Compound  System  Functional  Remark  Result
α-cristobalite SiO2(101) with 4.9 single silanols per nm²  etch step (*CH2)(*O)2SiF + HF(g) + H2O(g) → (*CH2)(*O)SiF2 + *OH + H2O(g) (HF breaking the Si-O back bond, with H2O as the proton's relay; CH2 in place of one of the site's O neighbours), 1.63 nm² cell  rev-vdW-DF2//r²SCAN+rVV10  not checked against measurements; a better way to the gas may need less  desorption energy E_des of the volatile product 0.50 eV
the reaction CH2CC* → CHCC* + H* on Al/Co-terminated CoAl(110)  -  RPBE//rev-vdW-DF2  -  reaction barrier measured from the adsorbed reactant 1.12 eV
gas-phase ion-pair formation e⁻ + AsH2(OSiMe3) → AsH(OSiMe3)⁺ + H⁻ + e⁻  -  CCSD(T)//ωB97X-D3(BJ)  not checked against measurements  Eth (thermochemical, 0 K) 9.84 eV
Si-doped monoclinic ZrO2 (P21/c) with 6.25% of cation sites substituted  in-plane lattice fixed to the polar phase's (111) plane at -2% biaxial strain, most stable orientation of this phase, one Zr30Si2O64 special quasirandom structure  r²SCAN  not checked against measurements; the monoclinic phase is strongly distorted  smallest pseudocubic lattice constant 5.045 angstrom; intermediate pseudo-cubic cell parameter 5.213 angstrom; longest pseudocubic lattice parameter 5.397 angstrom
N on O's site in amorphous InGaZnO4 (cooled at 270 K/ps)  at an O site originally bonded to Ga at 1.89 Å, Zn at 2.04 Å, Zn at 2.04 Å, Zn at 2.10 Å  DD-PBE0  a learned potential made the glass; not checked against measurements, and a related check on crystals missed; one site in one model; may include the glass's own relaxation  (+/-) charge transition level below the CBM 1.10 eV; (+/-) charge transition level above the VBM 2.29 eV
amorphous Si3N4 with surface densities of 4.3 NH2 and 4.3 NH per nm²  reaction [C5H7O2]* + Ru(tmm)(CO)3 → [C5H7O2]Ru(tmm)(CO)2* + CO (Ru(tmm)(CO)3 = tricarbonyl(trimethylenemethane)ruthenium) at a full inhibitor layer of acetylacetone (enol) (bound by Hacac + NH2* → C5H7O2* + NH3; 3.4 per nm²), less one molecule per cell,, lateral cell area: 1.16 nm²  optB88-vdW//r²SCAN+rVV10  not checked against measurements; an unconfirmed saddle; its edge-sharing tetrahedra may be unusually reactive; one patch of a glass that a learned potential made; the slab has a lower form  transition-state energy relative to the separated reactants 1.02 eV; activation barrier from the adsorbed state 1.92 eV
otherwise H-covered Si(110)  band of the Si-Cl stretch of Cl bonded to Si (mixed with the motion of the slab's own bonds; one mode per cell) at the reacting site before the step Cl* + H* → HCl(g) (at two bonded surface atoms (Si-Cl and Ge-H)), 1.3 nm² cell  rev-vdW-DF2  -  mean internuclear distance r of the bonds taking part in the stretch 2.107 angstrom
4-cation-layer unsupported (101) slab of anatase TiO2 (space group I41/amd)  +2% in-plane biaxial strain, unpassivated  one-shot HSE06 on r²SCAN+rVV10 orbitals and geometries  not checked against measurements; the k-mesh can miss a band edge  mean ionization potential (IP) of the top and bottom surfaces 8.44 eV